Calculated properties

We ran r2SCAN meta-GGA on CaBeO2 (I-42d, tetragonal) and found that its energy of formation is -2.9 eV/atom.
When Li2Mn2OS2 (I4/mmm, tetragonal) is calculated with r2SCAN meta-GGA, the energy of formation is -1.4 eV/atom.